Relaxed structures from a DFT study of N on C's site next to Ti on Si's site in SiC (P63mc)

They can include metastable forms and reference structures, such as a clean host or a free molecule. Learned potentials proposed many of the starting structures, and made any amorphous part.

A periodic cell (C199NSi199Ti, charge +1), relaxed in DD-r2SCAN (15.1% exact exchange):
400
Lattice="15.3472 0 0 -7.6736 13.2911 0 0 0 20.0951" pbc="T T T"
Si 0 0.001 -0.001
Si 3.07 0 -0.002
Si 6.139 0 -0.002
Si 9.208 0 -0.001
Si 12.277 0.001 0.001
Si -1.535 2.659 0
Si 1.534 2.658 -0.001
Si 4.604 2.658 -0.002
Si 7.673 2.658 -0.001
Si 10.744 2.658 0.001
Si -3.069 5.316 -0.001
Si 0 5.317 -0.001
Si 6.139 5.317 -0.002
Si 9.208 5.317 -0.001
Si -4.604 7.975 -0.002
Si -1.535 7.975 -0.002
Si 1.535 7.975 -0.002
Si 4.604 7.975 -0.002
Si 7.674 7.975 -0.001
Si -6.139 10.633 -0.002
Si 0 10.633 -0.002
Si 3.069 10.633 -0.001
Si 6.139 10.633 -0.001
C 0.001 0.002 1.886
C 3.07 0.001 1.883
C 6.139 0 1.883
C 9.208 0 1.883
C 12.279 0.003 1.888
C -1.533 2.66 1.887
C 1.535 2.659 1.886
C 4.605 2.659 1.883
C 7.674 2.659 1.883
C 10.746 2.658 1.888
C -3.068 5.316 1.886
C 0 5.317 1.886
C 3.071 5.317 1.883
C 6.14 5.317 1.883
C 9.209 5.317 1.884
C -4.604 7.975 1.883
C -1.534 7.975 1.883
C 1.535 7.975 1.883
C 4.605 7.976 1.883
C 7.674 7.975 1.883
C -6.138 10.634 1.883
C -3.069 10.633 1.883
C 0 10.633 1.883
C 3.07 10.634 1.883
C 6.139 10.634 1.884
Si 0 1.774 2.513
Si 3.071 1.773 2.509
Si 6.14 1.772 2.509
Si 9.209 1.772 2.51
Si 12.282 1.775 2.516
Si -1.534 4.43 2.513
Si 1.537 4.432 2.508
Si 4.606 4.431 2.509
Si 7.675 4.431 2.51
Si 10.743 4.431 2.511
Si -3.069 7.09 2.509
Si 0.001 7.09 2.509
Si 3.071 7.09 2.509
Si 6.14 7.09 2.51
Si 9.209 7.089 2.51
Si -4.604 9.747 2.51
Si -1.534 9.748 2.51
Si 1.535 9.748 2.509
Si 4.605 9.748 2.51
Si 7.674 9.747 2.51
Si -6.138 12.405 2.509
Si -3.069 12.405 2.51
Si 0 12.405 2.51
Si 3.069 12.406 2.51
Si 6.139 12.405 2.511
C 0.002 1.775 4.412
C 3.072 1.773 4.403
C 6.141 1.772 4.401
C 9.21 1.772 4.401
C 12.286 1.777 4.418
C -1.531 4.431 4.412
C 1.538 4.433 4.403
C 4.607 4.431 4.401
C 7.675 4.431 4.402
C 10.744 4.431 4.403
C -3.068 7.091 4.401
C 0.002 7.091 4.403
C 3.071 7.091 4.401
C 6.14 7.09 4.401
C 9.209 7.089 4.402
C -4.603 9.748 4.401
C -1.534 9.748 4.402
C 1.535 9.749 4.401
C 4.605 9.749 4.402
C 7.674 9.748 4.402
C -6.137 12.406 4.401
C -3.069 12.406 4.402
C 0 12.405 4.402
C 3.07 12.407 4.401
C 6.14 12.406 4.403
Si 3.071 -0.001 5.019
Si 6.14 0 5.021
Si 9.208 0 5.021
Si -1.526 2.663 5.036
Si 1.542 2.661 5.014
Si 4.609 2.659 5.018
Si 7.675 2.659 5.02
Si 10.741 2.659 5.019
Si -3.071 5.321 5.017
Si 0.006 5.322 5.014
Si 3.076 5.321 5.017
Si 6.142 5.318 5.02
Si 9.209 5.318 5.021
Si -4.604 7.976 5.02
Si -1.535 7.977 5.019
Si 1.538 7.979 5.018
Si 4.607 7.977 5.02
Si 7.675 7.976 5.021
Si -6.138 10.632 5.02
Si -3.069 10.633 5.021
Si 0 10.634 5.021
Si 3.07 10.634 5.02
Si 6.14 10.633 5.021
Si -7.671 13.288 5.017
Si 4.604 13.289 5.019
C 3.069 0.002 6.907
C 6.138 0 6.906
C 9.207 0 6.907
C 12.274 -0.001 6.904
C 1.547 2.663 6.913
C 4.61 2.659 6.904
C 7.674 2.657 6.905
C 10.74 2.656 6.904
C -3.069 5.322 6.903
C 0.01 5.325 6.913
C 3.077 5.321 6.905
C 6.142 5.318 6.906
C 9.21 5.317 6.908
C -4.603 7.977 6.905
C -1.533 7.974 6.907
C 1.538 7.98 6.904
C 4.607 7.978 6.906
C 7.675 7.976 6.907
C -6.137 10.633 6.905
C -3.069 10.633 6.907
C -0.001 10.633 6.906
C 3.069 10.635 6.905
C 6.14 10.635 6.908
C -7.669 13.289 6.903
C -1.515 2.67 6.974
Si 1.536 0.883 7.527
Si 4.607 0.886 7.533
Si 7.672 0.886 7.535
Si 10.738 0.884 7.535
Si 13.812 0.855 7.528
Si 6.144 3.546 7.533
Si 9.203 3.545 7.536
Si 0.047 3.572 7.5
Si 3.09 3.552 7.527
Si 12.251 3.56 7.528
Si -1.537 6.206 7.527
Si 1.552 6.217 7.527
Si 4.613 6.208 7.533
Si 7.676 6.205 7.535
Si 10.739 6.209 7.535
Si -3.07 8.862 7.534
Si 0.001 8.863 7.533
Si 3.073 8.865 7.533
Si 6.142 8.862 7.535
Si 9.209 8.862 7.534
Si -4.604 11.518 7.534
Si -1.535 11.519 7.534
Si 1.533 11.518 7.535
Si 4.602 11.515 7.536
Si 7.677 11.513 7.535
C 13.802 0.782 9.402
C 1.517 0.91 9.42
C 4.601 0.888 9.425
C 7.667 0.885 9.426
C 10.734 0.881 9.426
C 6.138 3.547 9.424
C 9.189 3.544 9.427
N 0.163 3.639 9.36
C 3.088 3.556 9.419
C 12.182 3.588 9.402
C -1.523 6.175 9.42
C 1.553 6.213 9.419
C 4.612 6.207 9.424
C 7.675 6.205 9.425
C 10.737 6.215 9.426
C -3.068 8.856 9.425
C 0 8.857 9.425
C 3.071 8.859 9.424
C 6.141 8.861 9.425
C 9.209 8.861 9.425
C -4.608 11.523 9.425
C -1.537 11.518 9.425
C 1.53 11.515 9.426
C 4.593 11.503 9.427
C 7.681 11.508 9.426
Si 3.07 0.003 10.048
Ti -1.505 2.676 9.961
Si 1.592 2.667 10.041
Si 4.617 2.657 10.049
Si 7.663 2.655 10.05
Si 6.143 5.319 10.048
Si 9.204 5.317 10.049
Si 0.036 5.362 10.041
Si -1.532 7.974 10.048
Si 1.54 7.987 10.049
Si 4.608 7.978 10.048
Si 7.674 7.975 10.048
Si -3.069 10.633 10.048
Si -0.004 10.632 10.048
Si 3.062 10.626 10.05
Si 6.137 10.629 10.049
Si -1.538 13.289 10.048
Si 1.524 13.285 10.049
Si 10.707 2.649 10.056
Si 3.088 5.328 10.05
Si 12.259 5.333 10.057
Si -4.608 7.981 10.05
Si -6.135 10.627 10.05
Si 4.578 13.265 10.056
Si 7.678 13.267 10.057
C 3.064 0.002 11.928
C 6.135 -0.001 11.931
C 1.522 2.668 11.908
C 4.602 2.659 11.93
C 7.668 2.657 11.933
C 10.733 2.656 11.934
C 0.002 5.301 11.908
C 3.072 5.318 11.929
C 6.139 5.317 11.931
C 9.206 5.316 11.931
C 12.273 5.319 11.933
C -4.606 7.976 11.932
C -1.536 7.97 11.928
C 1.534 7.973 11.93
C 4.604 7.975 11.931
C 7.673 7.975 11.931
C -6.139 10.631 11.932
C -3.072 10.632 11.93
C -0.003 10.63 11.931
C 3.065 10.629 11.933
C 6.137 10.632 11.931
C 1.529 13.288 11.932
C 4.597 13.284 11.934
C 7.673 13.286 11.933
C 13.806 2.655 11.969
Si -0.002 1.763 12.562
Si 3.07 1.772 12.556
Si 6.136 1.77 12.563
Si 9.199 1.768 12.566
Si 12.262 1.763 12.564
Si -1.543 4.434 12.562
Si 1.541 4.434 12.561
Si 4.607 4.431 12.562
Si 7.672 4.429 12.562
Si 10.736 4.429 12.564
Si -3.075 7.092 12.565
Si -0.001 7.09 12.556
Si 3.072 7.091 12.562
Si 6.139 7.089 12.562
Si 9.206 7.089 12.562
Si -4.606 9.746 12.564
Si -1.537 9.746 12.561
Si 1.531 9.746 12.563
Si 4.602 9.746 12.562
Si 7.672 9.746 12.562
Si -6.139 12.4 12.565
Si -3.071 12.404 12.561
Si -0.005 12.403 12.562
Si 3.061 12.399 12.566
Si 6.134 12.4 12.564
C 0.003 1.77 14.449
C 3.064 1.774 14.443
C -1.535 4.434 14.449
C 1.533 4.43 14.445
C 4.603 4.431 14.449
C -0.001 7.084 14.443
C 3.069 7.088 14.449
C 6.138 7.088 14.45
C -1.537 9.745 14.449
C -3.073 12.405 14.449
C 6.136 1.771 14.45
C 9.204 1.77 14.452
C 12.272 1.769 14.452
C 7.672 4.43 14.451
C 10.742 4.429 14.451
C -3.072 7.089 14.451
C 9.207 7.088 14.451
C -4.606 9.746 14.451
C 1.532 9.745 14.451
C 4.602 9.746 14.451
C 7.672 9.746 14.451
C -6.14 12.404 14.451
C -0.003 12.403 14.45
C 3.065 12.403 14.452
C 6.137 12.405 14.451
Si 3.067 0 15.071
Si 6.136 -0.001 15.073
Si 1.534 2.658 15.073
Si 4.602 2.659 15.071
Si 7.671 2.658 15.074
Si 10.738 2.657 15.075
Si 13.81 2.657 15.067
Si -0.001 5.316 15.073
Si 3.07 5.317 15.072
Si 6.139 5.317 15.073
Si 9.206 5.316 15.073
Si 12.275 5.317 15.074
Si -1.537 7.973 15.071
Si 1.534 7.973 15.071
Si 4.604 7.975 15.073
Si 7.672 7.974 15.073
Si 10.74 7.975 15.073
Si -3.071 10.632 15.072
Si -0.002 10.632 15.073
Si 3.067 10.631 15.074
Si 6.137 10.632 15.073
Si 9.207 10.631 15.073
Si 1.531 13.289 15.074
Si 4.6 13.288 15.075
Si 7.673 13.288 15.074
C -0.001 0 16.955
C 3.068 0.001 16.953
C 6.137 0 16.955
C 9.207 -0.001 16.956
C 12.276 -0.001 16.957
C -1.536 2.658 16.952
C 1.534 2.659 16.954
C 4.602 2.658 16.953
C 7.672 2.658 16.956
C 10.741 2.658 16.957
C -3.07 5.316 16.955
C 0 5.316 16.954
C 3.068 5.316 16.954
C 6.138 5.316 16.955
C 9.207 5.316 16.956
C -4.605 7.974 16.956
C -1.535 7.973 16.953
C 1.533 7.973 16.953
C 4.603 7.974 16.955
C 7.673 7.975 16.955
C -6.14 10.633 16.956
C -3.07 10.633 16.954
C -0.001 10.632 16.955
C 3.068 10.632 16.956
C 6.138 10.633 16.956
Si 1.534 0.886 17.584
Si 4.603 0.886 17.583
Si 7.672 0.886 17.584
Si 10.741 0.885 17.585
Si 13.811 0.886 17.584
Si -0.002 3.544 17.583
Si 3.069 3.544 17.584
Si 6.138 3.544 17.584
Si 9.207 3.544 17.585
Si 12.277 3.544 17.584
Si -1.536 6.202 17.584
Si 1.534 6.202 17.584
Si 4.604 6.203 17.583
Si 7.673 6.203 17.584
Si 10.742 6.202 17.585
Si -3.07 8.861 17.583
Si -0.001 8.86 17.583
Si 3.068 8.86 17.584
Si 6.138 8.861 17.584
Si 9.207 8.861 17.584
Si -4.605 11.519 17.583
Si -1.536 11.519 17.584
Si 1.533 11.518 17.584
Si 4.603 11.518 17.585
Si 7.673 11.519 17.585
C 1.534 0.887 19.474
C 4.604 0.886 19.473
C 7.673 0.886 19.474
C 10.743 0.886 19.475
C 13.812 0.887 19.475
C 0 3.544 19.474
C 3.069 3.545 19.474
C 6.138 3.544 19.473
C 9.209 3.544 19.475
C 12.278 3.544 19.475
C -1.535 6.202 19.474
C 1.534 6.202 19.474
C 4.604 6.203 19.473
C 7.674 6.203 19.474
C 10.744 6.202 19.475
C -3.069 8.861 19.473
C 0 8.861 19.473
C 3.069 8.861 19.473
C 6.139 8.861 19.474
C 9.208 8.861 19.474
C -4.604 11.52 19.473
C -1.535 11.519 19.473
C 1.534 11.519 19.474
C 4.604 11.52 19.475
C 7.673 11.52 19.475
Si 3.07 5.317 20.093
Si -3.069 10.633 20.093

A periodic cell (C199NSi199Ti, net moment 1 μB), relaxed in DD-r2SCAN (15.1% exact exchange):
400
Lattice="15.3472 0 0 -7.6736 13.2911 0 0 0 20.0951" pbc="T T T"
Si 3.07 0.003 -0.001
Si 6.138 0 -0.001
Si 9.206 0 -0.002
Si 1.533 2.657 0.001
Si 7.672 2.657 -0.002
Si -0.002 5.315 -0.001
Si 3.066 5.314 -0.002
Si -1.537 7.974 0.001
Si 1.531 7.974 -0.002
Si -3.067 10.632 -0.001
Si 9.201 10.629 0.034
C 3.075 0.005 1.874
C 6.138 0 1.883
C 9.207 0 1.882
C 12.276 -0.001 1.883
C 15.336 0.008 1.871
C 1.532 2.657 1.885
C 4.604 2.658 1.881
C 7.673 2.658 1.882
C 10.741 2.658 1.883
C 13.808 2.66 1.88
C -0.003 5.315 1.883
C 3.066 5.314 1.883
C 6.135 5.31 1.879
C 9.206 5.316 1.883
C 12.276 5.312 1.88
C -1.537 7.974 1.885
C 1.531 7.974 1.883
C 4.597 7.971 1.881
C 7.662 7.962 1.884
C 10.744 7.961 1.871
C -3.063 10.636 1.874
C 0 10.634 1.881
C 3.062 10.633 1.879
C 6.122 10.63 1.884
C 9.188 10.621 1.975
Si -0.008 1.779 2.515
Si 3.072 1.776 2.516
Si 6.138 1.772 2.513
Si 9.207 1.772 2.511
Si 12.277 1.773 2.511
Si -1.538 4.429 2.512
Si 1.531 4.429 2.513
Si 4.601 4.427 2.511
Si 7.672 4.428 2.511
Si 10.743 4.43 2.511
Si -3.068 7.079 2.515
Si -0.003 7.087 2.513
Si 3.061 7.084 2.511
Si 6.124 7.074 2.507
Si 9.211 7.088 2.505
Si -4.564 9.719 2.52
Si -1.531 9.747 2.516
Si 1.529 9.746 2.511
Si 4.583 9.742 2.507
Si 7.616 9.714 2.495
Si -3.071 12.404 2.513
Si -0.001 12.405 2.513
Si 3.066 12.405 2.511
Si 6.139 12.408 2.505
Si -6.143 12.455 2.52
N 7.46 9.624 4.31
C -0.021 1.802 4.404
C 3.086 1.801 4.404
C 6.142 1.775 4.403
C 9.209 1.773 4.401
C 12.279 1.768 4.402
C -1.536 4.43 4.402
C 1.533 4.433 4.402
C 4.604 4.435 4.4
C 7.673 4.433 4.401
C 10.739 4.434 4.402
C -3.054 7.056 4.404
C 0.001 7.086 4.402
C 3.062 7.085 4.4
C 6.119 7.072 4.396
C 9.196 7.117 4.396
C -4.445 9.648 4.357
C -1.502 9.747 4.404
C 1.538 9.745 4.4
C 4.58 9.739 4.396
C -3.069 12.405 4.402
C 0.004 12.406 4.403
C 3.071 12.404 4.401
C 6.157 12.38 4.396
C -6.145 12.593 4.357
Ti -6.131 10.638 4.841
Si -0.002 0.039 5.031
Si 3.077 0.03 5.027
Si 6.14 0.001 5.024
Si 9.209 0.002 5.024
Si -1.542 2.669 5.027
Si 1.534 2.663 5.023
Si 4.611 2.669 5.026
Si 7.675 2.659 5.024
Si 10.741 2.657 5.024
Si -3.064 5.306 5.027
Si -0.002 5.316 5.024
Si 3.066 5.314 5.023
Si 6.133 5.307 5.024
Si 9.204 5.323 5.023
Si 7.633 7.949 5.011
Si -4.572 7.954 5.031
Si -1.531 7.972 5.023
Si 1.531 7.973 5.023
Si 4.588 7.966 5.024
Si -3.04 10.625 5.027
Si 0.012 10.634 5.026
Si 3.058 10.633 5.024
Si 6.096 10.611 5.011
Si 4.608 13.284 5.023
C -0.002 0.005 6.912
C 3.076 0.008 6.91
C 6.142 0.002 6.908
C 9.211 0.001 6.907
C -1.537 2.66 6.911
C 1.535 2.66 6.908
C 4.609 2.663 6.91
C 7.676 2.661 6.907
C 10.744 2.659 6.907
C -3.069 5.314 6.911
C -0.001 5.317 6.908
C 3.069 5.317 6.907
C 6.14 5.319 6.906
C 9.209 5.322 6.905
C -4.601 7.971 6.912
C -1.534 7.975 6.908
C 1.534 7.975 6.907
C 4.602 7.974 6.905
C 7.67 7.993 6.882
C -3.06 10.635 6.91
C 0.007 10.635 6.91
C 3.072 10.633 6.906
C 6.153 10.622 6.882
C 4.609 13.289 6.905
C -6.127 10.64 6.968
Si 1.538 0.886 7.537
Si 4.606 0.889 7.538
Si 7.675 0.888 7.536
Si 10.745 0.886 7.535
Si 13.816 0.888 7.54
Si 0 3.544 7.537
Si 3.07 3.544 7.536
Si 6.142 3.546 7.538
Si 9.209 3.547 7.535
Si 12.278 3.545 7.54
Si -1.535 6.203 7.537
Si 1.534 6.202 7.536
Si 4.603 6.202 7.536
Si 7.675 6.21 7.527
Si 10.746 6.205 7.54
Si -3.068 8.864 7.537
Si 0 8.862 7.536
Si 3.068 8.861 7.536
Si 6.137 8.86 7.533
Si 9.214 8.885 7.528
Si -4.608 11.517 7.536
Si -1.532 11.52 7.538
Si 1.538 11.521 7.538
Si 4.611 11.517 7.527
Si 7.698 11.512 7.528
C 1.537 0.886 9.429
C 4.609 0.89 9.429
C 7.676 0.888 9.426
C 10.745 0.887 9.425
C 13.813 0.889 9.428
C 0.001 3.545 9.427
C 3.071 3.545 9.427
C 6.141 3.547 9.427
C 9.21 3.547 9.425
C 12.278 3.545 9.429
C -1.534 6.204 9.427
C 1.535 6.203 9.426
C 4.605 6.204 9.425
C 7.674 6.208 9.418
C 10.745 6.202 9.428
C -3.068 8.863 9.429
C 0.001 8.862 9.427
C 3.07 8.861 9.425
C 6.141 8.862 9.422
C 9.21 8.854 9.428
C -4.591 11.527 9.436
C -1.529 11.521 9.429
C 1.538 11.52 9.427
C 4.609 11.517 9.418
C 7.668 11.524 9.428
Si 0 0 10.047
Si 6.141 0.002 10.048
Si 9.21 0.001 10.047
Si 12.281 0 10.045
Si -1.534 2.659 10.048
Si 1.536 2.657 10.048
Si 4.606 2.66 10.048
Si 7.675 2.66 10.047
Si 10.744 2.659 10.047
Si -3.068 5.317 10.048
Si 0 5.317 10.047
Si 3.07 5.317 10.047
Si 6.141 5.32 10.044
Si 9.21 5.32 10.044
Si -4.604 7.976 10.047
Si -1.535 7.977 10.048
Si 1.535 7.975 10.047
Si 4.606 7.976 10.046
Si 7.678 7.978 10.046
Si -6.135 10.636 10.036
Si 0.002 10.634 10.048
Si 3.073 10.633 10.044
Si 6.144 10.636 10.046
Si 3.074 0.001 10.05
Si -3.067 10.637 10.05
C 0.001 0.001 11.933
C 3.071 0.003 11.936
C 6.14 0.001 11.933
C 9.209 0.001 11.931
C 12.279 -0.001 11.93
C -1.534 2.659 11.933
C 1.536 2.659 11.933
C 4.605 2.66 11.932
C 7.674 2.659 11.931
C 10.743 2.659 11.931
C -3.069 5.317 11.933
C 0.001 5.317 11.932
C 3.07 5.317 11.931
C 6.14 5.319 11.929
C 9.208 5.318 11.93
C -4.603 7.975 11.933
C -1.534 7.975 11.933
C 1.536 7.975 11.931
C 4.605 7.976 11.93
C 7.673 7.976 11.932
C -6.138 10.634 11.928
C -3.067 10.633 11.936
C 0.002 10.633 11.932
C 3.072 10.633 11.929
C 6.139 10.633 11.932
Si 0.001 1.772 12.561
Si 3.07 1.773 12.562
Si 6.139 1.773 12.559
Si 9.209 1.773 12.559
Si 12.278 1.772 12.558
Si -1.534 4.431 12.56
Si 1.535 4.431 12.559
Si 4.605 4.432 12.558
Si 7.674 4.432 12.558
Si 10.743 4.431 12.558
Si -3.069 7.09 12.561
Si 0 7.089 12.559
Si 3.07 7.089 12.559
Si 6.14 7.09 12.559
Si 9.209 7.091 12.559
Si -4.604 9.749 12.559
Si -1.534 9.747 12.562
Si 1.536 9.747 12.558
Si 4.606 9.748 12.559
Si 7.676 9.749 12.558
Si -6.138 12.405 12.559
Si -3.069 12.406 12.561
Si 0.001 12.406 12.559
Si 3.07 12.405 12.558
Si 6.141 12.405 12.559
C 6.139 1.773 14.45
C 9.208 1.772 14.449
C 12.277 1.772 14.449
C -1.535 4.431 14.45
C 4.604 4.431 14.449
C 7.673 4.431 14.449
C 10.742 4.431 14.449
C 3.069 7.089 14.449
C 1.535 9.747 14.449
C 0 12.405 14.45
C 3.069 12.405 14.449
C 0 1.772 14.452
C 3.069 1.772 14.453
C 1.534 4.431 14.45
C -3.07 7.089 14.452
C 0 7.089 14.45
C 6.139 7.089 14.451
C 9.208 7.089 14.45
C -4.605 9.748 14.452
C -1.535 9.747 14.453
C 4.604 9.747 14.451
C 7.674 9.747 14.451
C -6.139 12.404 14.452
C -3.069 12.405 14.452
C 6.139 12.405 14.45
Si 0 -0.001 15.072
Si 3.069 -0.001 15.073
Si 6.139 0 15.07
Si 9.208 0 15.069
Si 12.277 0 15.069
Si -1.535 2.658 15.069
Si 1.534 2.658 15.071
Si 4.604 2.659 15.07
Si 7.673 2.658 15.069
Si 10.743 2.658 15.069
Si -3.07 5.317 15.069
Si 0 5.317 15.07
Si 3.069 5.317 15.07
Si 6.139 5.317 15.069
Si 9.208 5.317 15.069
Si -4.605 7.976 15.072
Si -1.535 7.975 15.071
Si 1.534 7.975 15.07
Si 4.604 7.975 15.07
Si 7.674 7.976 15.071
Si -6.139 10.633 15.072
Si -3.071 10.634 15.073
Si 0 10.633 15.07
Si 3.069 10.633 15.069
Si 6.14 10.633 15.071
C 6.138 0 16.954
C 9.207 0 16.954
C 12.276 0 16.953
C -1.536 2.658 16.953
C 1.533 2.658 16.955
C 4.603 2.658 16.954
C 7.673 2.658 16.954
C 10.742 2.658 16.953
C -3.07 5.316 16.953
C -0.001 5.316 16.955
C 3.068 5.316 16.954
C 6.138 5.316 16.954
C 9.207 5.316 16.953
C -1.536 7.974 16.955
C 1.533 7.974 16.954
C 4.603 7.974 16.955
C 7.673 7.975 16.958
C 10.74 7.975 16.958
C -3.073 10.633 16.96
C -0.001 10.633 16.954
C 3.068 10.633 16.954
C 6.139 10.633 16.958
C 9.206 10.632 16.96
C -4.606 13.288 16.96
C 7.672 13.289 16.958
Si 1.534 0.886 17.584
Si 4.604 0.886 17.582
Si 7.673 0.886 17.582
Si 10.742 0.886 17.582
Si 13.81 0.886 17.581
Si -0.001 3.544 17.583
Si 3.068 3.543 17.583
Si 6.138 3.543 17.581
Si 9.207 3.544 17.582
Si 12.276 3.544 17.581
Si -1.536 6.202 17.583
Si 1.533 6.202 17.583
Si 4.602 6.201 17.581
Si 7.673 6.201 17.581
Si 10.742 6.201 17.581
Si -3.07 8.86 17.584
Si -0.002 8.861 17.583
Si 3.067 8.86 17.581
Si 6.136 8.86 17.582
Si 9.207 8.863 17.589
Si -4.61 11.516 17.592
Si -1.536 11.52 17.582
Si 1.533 11.519 17.581
Si 4.602 11.519 17.581
Si 7.674 11.517 17.589
C 1.533 0.886 19.473
C 4.604 0.885 19.47
C 7.672 0.886 19.473
C 10.741 0.886 19.472
C 13.808 0.887 19.469
C -0.002 3.543 19.473
C 3.068 3.543 19.473
C 6.138 3.542 19.471
C 9.207 3.543 19.472
C 12.275 3.543 19.471
C -1.537 6.202 19.473
C 1.533 6.202 19.473
C 4.602 6.201 19.472
C 7.672 6.2 19.473
C 10.741 6.199 19.469
C -3.071 8.86 19.473
C -0.002 8.86 19.473
C 3.066 8.86 19.472
C 6.135 8.859 19.474
C 9.205 8.862 19.488
C -4.614 11.514 19.492
C -1.536 11.52 19.47
C 1.532 11.519 19.471
C 4.601 11.519 19.473
C 7.673 11.516 19.488
Si 12.275 0.001 20.092
Si 15.342 0.005 20.091
Si 4.603 2.657 20.093
Si 10.742 2.658 20.093
Si 13.81 2.659 20.092
Si 6.136 5.313 20.091
Si 9.208 5.314 20.092
Si 12.276 5.314 20.092
Si 4.598 7.972 20.091
Si 7.668 7.969 20.089
Si 10.744 7.968 20.091
Si -0.002 10.633 20.093
Si 3.064 10.633 20.091
Si 6.131 10.631 20.089
